| crystal | system | theory | dipole moment at R = 0.15 Å [D] | dipole moment at R = 0.2 Å [D] | dipole moment at R = 0.25 Å [D] | dipole moment at R = 0.3 Å [D] | dipole moment at R = 0.35 Å [D] | dipole moment at R = 0.4 Å [D] |
|---|---|---|---|---|---|---|---|---|
| an isolated pair of neutral C and Cs atoms | lowest electronic state found, positive if the Cs end is positive | scalar-relativistic r2SCAN | 3.55 | 3.35 | 3.11 | 2.74 | 2.13 | 2.03 |